First-principles data

Task: estimate the r2SCAN meta-GGA result for the CeS (110) surface [Fm-3m] (10.1 Å film).
Answer: surface energy γ 1.3 J/m^2

Q: What does PET-MAD-S 1.6 (machine-learned potential) give for the PdAl2 (311) surface [Fm-3m] (3.6 Å film)?
A: The surface energy γ is 1.7 J/m^2.

Task: estimate the vdW-DF result for the TiTaGe2Si2 (110) surface [F222] (4.2 Å film) (remark: doubtful: it includes the strain energy of another functional's geometry).
Answer: surface energy γ 1.0 J/m^2

Q: What does DFT (PBE) give for the SnGeO4 (110) surface [I41md] (4.6 Å film) (remark: doubtful: it includes the strain energy of another functional's geometry)?
A: The surface energy γ is 0.7 J/m^2.

Task: estimate the PET-OMat-S+D3(BJ) (machine-learned potential) result for the (100) surface of K5Sr2As3 [I4/mmm] (8.1 Å film).
Answer: surface energy γ 0.5 J/m^2

Q: What does DFT (PBE) give for the In2CS (11-20) surface [R3m] (9.6 Å film)?
A: The surface energy γ is 0.7 J/m^2.

Q: What does PET-MAD-S 1.6 (machine-learned potential) give for the PtCoO2 (11-20) surface [R-3m] (4.3 Å film)?
A: The surface energy γ is 2.2 J/m^2.

Q: What does SevenNet-l3i5 (machine-learned potential) give for the Pb2OFCl (110) surface [Cmme] (5.3 Å film)?
A: The surface energy γ is 0.3 J/m^2.

Task: estimate the DFT (PBEsol) result for the (010) surface of TiNb2CN2 [Imm2] (8.7 Å film).
Answer: surface energy γ 1.7 J/m^2

Task: estimate the PET-MAD-S 1.6 (machine-learned potential) result for the (111) surface of Mn [Fm-3m] (14.0 Å film).
Answer: surface energy γ 3.0 J/m^2

Q: What does r2SCAN meta-GGA give for the (11-20) surface of Ti2AlC MAX phase [P63/mmc] (4.6 Å film) (remark: doubtful: it includes the strain energy of another functional's geometry)?
A: The surface energy γ is 2.6 J/m^2.

Task: estimate the r2SCAN meta-GGA result for the CaMnBi2 (100) surface [P4/nmm] (6.8 Å film) (remark: not the ground state; doubtful: it includes the strain energy of another functional's geometry).
Answer: surface energy γ 0.8 J/m^2

Q: What does DFT-LDA give for the ZrTiO4 (001) surface [C2/m] (14.4 Å film) (remark: doubtful: it includes the strain energy of another functional's geometry)?
A: The surface energy γ is 1.6 J/m^2.

Q: What does r2SCAN meta-GGA give for the SnO2 (0001) surface [P3221] (6.4 Å film) (remark: doubtful: it includes the strain energy of another functional's geometry)?
A: The surface energy γ is 0.8 J/m^2.

Q: What does Stillinger-Weber (force field) give for the CdZnSSe (11-20) surface [P3m1] (8.1 Å film)?
A: The surface energy γ is 0.9 J/m^2.

Q: What does DFT (PBE) give for the ZrN (10-10) surface [P63/mmc] (13.8 Å film)?
A: The surface energy γ is 2.0 J/m^2.

Q: What does RPBE give for the NiSi2 (111) surface [Fm-3m] (9.3 Å film) (remark: doubtful: it includes the strain energy of another functional's geometry)?
A: The surface energy γ is 1.0 J/m^2.

Task: estimate the DFT (PBE) result for the (001) surface of C49 HfSi2 [Cmcm] (3.6 Å film) (remark: doubtful: it includes the strain energy of another functional's geometry).
Answer: surface energy γ 1.6 J/m^2

Task: estimate the DFT (PBEsol) result for the ZnGeN2 (010) surface [P21/c] (12.7 Å film).
Answer: surface energy γ 1.4 J/m^2

Task: estimate the DFT (PBE) result for the tetragonal WO3 (100) surface [P4/ncc] (13.2 Å film) (remark: doubtful: it includes the strain energy of another functional's geometry).
Answer: surface energy γ 0.8 J/m^2

In the lab, Fe (Im-3m) shows a mean surface energy of 1.95 J/m² (in ultra high vacuum or helium).
Q: What does EAM (force field) give for the α-Fe (001) surface (12.7 Å film)?
A: The surface energy γ is 2.5 J/m^2.

Task: estimate the PET-OMat-S (machine-learned potential) result for the SnGe4C (11-20) surface [P3m1] (7.7 Å film).
Answer: surface energy γ 0.3 J/m^2

Task: estimate the DFT (PBE) result for the AlBN2 (11-20) surface [P3m1] (8.6 Å film).
Answer: surface energy γ 0.9 J/m^2

Q: What does DFT (PBEsol) give for the Mg2CdZnO4 (11-20) surface [P3m1] (6.6 Å film)?
A: The surface energy γ is 1.1 J/m^2.

Q: What does PET-MAD-S 1.6 (machine-learned potential) give for the Cd3Se2Te (10-10) surface [P63mc] (11.4 Å film)?
A: The surface energy γ is 0.3 J/m^2.

Experiment gives Mg (P63/mmc) a mean surface energy of 0.79 J/m².
Q: What does PET-MAD-S 1.6 (machine-learned potential) give for the (0001) surface of hcp Mg [P63/mmc] (10.3 Å film)?
A: The surface energy γ is 0.6 J/m^2.

In the lab, GaAs (zinc-blende, F-43m) shows a surface energy of 0.86 J/m² ((110) face).
Task: estimate the bond-order (force field) result for the wurtzite GaAs (10-10) surface [P63mc] (14.0 Å film).
Answer: surface energy γ 0.9 J/m^2

Q: What does DFT-LDA give for the (010) surface of FeNiB2 [Pmn21] (5.1 Å film) (remark: doubtful: it includes the strain energy of another functional's geometry)?
A: The surface energy γ is 3.2 J/m^2.

Task: estimate the DFT-LDA result for the (110) surface of beta-brass (CuZn) [Pm-3m] (12.4 Å film) (remark: doubtful: it includes the strain energy of another functional's geometry).
Answer: surface energy γ 1.5 J/m^2

Q: What does rev-vdW-DF2 give for the (010) surface of Hf2Ti2CN [Cmmm] (15.3 Å film) (remark: doubtful: it includes the strain energy of another functional's geometry)?
A: The surface energy γ is 2.7 J/m^2.

Experiment gives In (I4/mmm) a mean surface energy of 0.674 J/m² (high temperature, near melting point).
Q: What does DFT (PBE) give for the bcc In (111) surface (7.7 Å film)?
A: The surface energy γ is 0.3 J/m^2.

Q: What does DFT (PBE) give for the (11-20) surface of Au3AgIn [P3m1] (4.6 Å film)?
A: The surface energy γ is 0.6 J/m^2.